Calculated properties

TiNiPt2AlGa [Pmm2] (1 + 1 superlattice) was studied in HSE12, where its density of states within about 0.4 eV of the Fermi level equals 0.440 states/eV per atom.

PtAuAg2 [R-3m] (1 + 1 superlattice) was studied in WC, where its density of states within about 0.4 eV of the Fermi level equals 0.344 states/eV per atom.